formula & symmetry & system & method & remark & result \\
\hline
Ni$_{3}$PtSi$_{4}$ & Pm & neutral Si antisite on the Ni site (SiNi) (site 3 of 3), 32-atom cell & r2SCAN meta-GGA & - & density of states N(E) averaged over approximately E$_{F}$ ± 0.4 eV 0.297 states/eV per atom \\
CuBa$_{2}$H$_{6}$ & Cmce & O atom occupying a H lattice site (OH) (site 3 of 3), 4.17% O & RPBE & - & density of states N(E) averaged over approximately E$_{F}$ ± 0.4 eV 0.171 states/eV per atom \\
orthorhombic iron tetraboride & - & - & DFT (PBE) & doubtful & density of states N(E) averaged over approximately E$_{F}$ ± 0.4 eV 0.323 states/eV per atom \\
NiPdGe & P4/nmm & Co atom occupying a Ni lattice site (CoNi), 25% Co & DFT (PBEsol) & - & density of states N(E) averaged over approximately E$_{F}$ ± 0.4 eV 0.257 states/eV per atom \\
VAlC$_{2}$ & P3m1 & Mo atom occupying a vanadium lattice site (Mo$_{V}$) (4-fold site), 1 in 8 & DFT (PBE) & - & density of states N(E) averaged over approximately E$_{F}$ ± 0.4 eV 0.343 states/eV per atom \\
Al$_{3}$Zr$_{10}$Sb$_{3}$ & P-62m & Ge atom occupying an Al lattice site (GeAl), 1 in 6 & DFT (PBE) & - & density of states N(E) averaged over approximately E$_{F}$ ± 0.4 eV 0.662 states/eV per atom \\
HfNbS4 & P-3m1 & V substituting for Nb, 1 in 4 & PBE+D3(BJ) & doubtful & density of states N(E) averaged over approximately E$_{F}$ ± 0.4 eV 0.324 states/eV per atom; total spin magnetic moment of the cell 2.278 μ_B; maximum local spin moment 1.472 μ_B \\
cubic Laves phase NaAu$_{2}$ & - & neutral Na vacancy (VNa), 24-atom cell & r2SCAN meta-GGA & - & density of states N(E) averaged over approximately E$_{F}$ ± 0.4 eV 0.248 states/eV per atom \\